Computed values

(001) TlAlCr2O8 surface (C2/m) by band alignment (HSE06, as a correction to r²SCAN) -> conduction-band discontinuity ΔEC with respect to InP (HSE06 hybrid functional) 0.40 eV, HSE06 hole injection barrier from InP 1.76 eV, HSE06 min(CBO, VBO) vs. InP 0.40 eV